First-principles data

According to DFT-PBEsol, AsB<sub>3</sub>Ga<sub>3</sub>N<sub>5</sub> (space group Cm, #8) (uniaxial [100] strain of +2.4%, laterally clamped) has a strain energy E<sub>s</sub> of 3.258 meV atom⁻¹ and a σ (uniaxial, tension positive) of 4.415 GPa.